Computed values

compound; symmetry; case; method; remark; result
C₇H₇NO₂S₄; #14; at a pressure of 3 GPa; PBEsol+D3(BJ); doubtful; hole mass (harmonic mean over directions) 4.881 m_e
CdNa₆Sn₂; #12; at a pressure of 4 GPa; r2SCAN; -; "longest distance from Na to its first shell of neighbours 3.751 Å; change in volume -15.21 %"
Al₂B₂BaO₇; #63; -; r2SCAN+rVV10; -; hole mass (harmonic mean over directions) 2.392 m_e
CS₂; #136; -; r2SCAN+D3(BJ); doubtful; hole mass (harmonic mean over directions) 0.977 m_e
Ca₂CuFe₂; #71; -; PBEsol; not the ground state; formation energy 0.3 eV/atom
AgCuGa₃Ni₃; #25; -; r2SCAN; -; formation energy -0.1 eV/atom
Ba₂MnO₈P₂; #12; +0.8% (001) biaxial strain; HSE06; -; "longest distance from O to its first shell of neighbours 1.555 Å; strain normal to the (001) plane -0.579 %"
SSe₃Te₂Zr₃; #156; -; LDA; -; density of states within about 0.2 eV of the Fermi level 0.230 states/eV per atom